{"compound": "rhombohedral ordered Sc0.5Al0.25Ga0.25N", "space_group": "R3m, no. 160", "method": "DFT (PBEsol)", "calculated band-gap energy [eV]": 0.7}